Computed values

the intermediate in the aqueous cleavage of the Si-N bond of Si(NHSiH3)3-NH2 (a cluster model of silicon nitride) by H2PO4⁻ (3 further explicit waters, etchant at 1 mol/L, associative path; at this point: adduct) was studied in B3LYP-D4/C-PCM, where its Si-N distance (bond to the leaving group) equals 2.090 Å, its Si-O distance (new bond) equals 1.782 Å and its angle between the new bond and the bond to the leaving group equals 175 degrees.

Within optB88-vdW//r²SCAN+rVV10, the reaction Ru(EtCp)2 → C14H17Ru* + H* (by C-H scission; Ru(EtCp)2 = bis(ethylcyclopentadienyl)ruthenium) at a full inhibitor layer of 1,2,4-triazole (bound by triazole → C2H3N3*; 3.8 per nm²) on Ru(0001) (clean surface) (surface cell area 1.57 nm²) (remark: not checked against measurements; an unconfirmed saddle; the inhibitors move aside, over an unknown barrier) is found to have a transition-state energy (relative to the separated reactants) of 0.26 eV, an activation barrier (from the adsorbed state) of 1.22 eV and a shift of the transition-state energy by the inhibitor (inhibited less uninhibited surface, each at its best site) of 1.93 eV.

An In atom (with a share of the trapped electrons; neighbours O at 2.06, 2.21, 2.41 and 2.42 Å; nearest metal In at 2.85 Å; 2.13 Å from the defect) at an O vacancy holding one H (charge -1; as H on metal; the missing O was bonded to 2 In, 1 Ga and 1 Zn; nearest metals In at 1.3 Å, In at 2.1 Å, Ga at 2.3 Å, Zn at 2.7 Å and Ga at 3.4 Å) in a-InGaZnO₄ (cooling rate 3 K/ps) was studied in LAK ΔSCF on r²SCAN geometries (remark: not checked against measurements; a learned potential made the glass; metals trap two of the electrons, and in HSE06 such forms are almost never as stable as charge +1; without the cell's charged background, about 0.2 eV higher per unit of positive charge), where its core-level In 3d binding-energy shift (relative to its element's mean in the defect-free film) equals -0.28 eV.

Cl in place of W at the WSi₂(110) (tetragonal) / TiN(111) (Ti-terminated) coincidence interface (one solute atom per 0.71 nm², with TiN strained 1.2% and 0.4% to fit a 4:9 surface-cell match at 0.2° rotation) was studied in RPBE (remark: the same calculation in r2SCAN missed its lab check; an idealized interface, with no sites tried inside the TiN; the conductor would break within itself first), where its Rice-Wang change in the work of separation per solute atom (negative if embrittling) (solute on the WSi2 fracture surface) equals -3.39 eV.

Within PBEsol, layered hexagonal phase of AlN with a scandium cation fraction of 8.33%, constrained to stay flat (on a wurtzite-phase (0001) template at +2% epitaxial strain, single quasirandom Al₄₄Sc₄N₄₈ supercell) (remark: not checked against measurements) is found to have an energy relative to the wurtzite film of 199.0 meV per formula unit.

atomic Br adsorbed on bare Rh(111) (coverage 1.01 per nm²) was studied in r²SCAN+rVV10, where its shortest bond from adsorbate Br to surface Rh equals 2.53 Å.

Within HSE06//r²SCAN+rVV10, a rearranged bare (010)-oriented beta-Ga₂O₃ surface that has adsorbed 0.7 × 10¹⁴ HF molecules/cm² (1.37 nm² supercell) (remark: a rebuilt layer, which a real surface needn't reach) is found to have a highest occupied level of the slab's upper half (relative to vacuum) of -8.08 eV and a lowest unoccupied level of the slab's upper half (relative to vacuum) of -4.12 eV.

tetragonal (P42/nmc) HfO2 with La on 12.5% of the cation sites and compensating vacancies on 3.12% of the O sites (clamped to the polar phase's (111) plane at +2% biaxial strain, in its own lowest orientation, one quasi-random Hf28La4O62 cell) was studied in r²SCAN+rVV10 (remark: not checked against measurements; the tetragonal cell is distorted, and is tetragonal only on average), where its shortest edge of the pseudocubic cell equals 5.166 Å, its middle edge of the pseudocubic cell equals 5.167 Å and its longest edge of the pseudocubic cell equals 5.227 Å.